Compound  Symmetry  Case  Functional  Remark  Closest nitrogen–tellurium distance, charge state -1 [angstrom]  Closest nitrogen–antimony distance, charge state -3 [angstrom]
rhombohedral Sb₂Te₃  R-3m  nitrogen in an interstitial position (Nᵢ)  DD-RSH-CAM  this charge state isn't settled  2.06  2.08